With LAK on r2SCAN geometries, we obtain for an In atom (bonded to 5 O; to 6 O without the defect; 2.53 Å from the defect) at an O vacancy holding two H (charge 0; as two H on metals; the missing O was bonded to 2 In and 2 Ga; nearest metals Ga at 1.8 Å, In at 2.1 Å, Ga at 2.4 Å, In at 2.5 Å and In at 3.6 Å) in amorphous InGaZnO$_{4}$ quenched at 270 K/ps (remark: such values missed their lab check, which had only other elements; a learned potential made the glass) a ¹¹⁵In NMR quadrupolar coupling parameter C_Q of -165 MHz.